Pd5Ge2 (space group #15); r²SCAN; electrons per atom (filled shells, Pd 4d) 9.3; band centre from the Fermi level (filled shells, Pd 4d) -3.07 eV; electrons per atom (filled shells, Ge 4s) 1.4; band centre from the Fermi level (filled shells, Ge 4s) -9.47 eV; electrons per atom (filled shells, Ge 4p) 2.7; band centre from the Fermi level (filled shells, Ge 4p) -4.31 eV
NaGaP2Se6 (space group #163); HSE06; calculated least direct gap 2.02 eV; calculated band gap with spin-orbit coupling 1.95 eV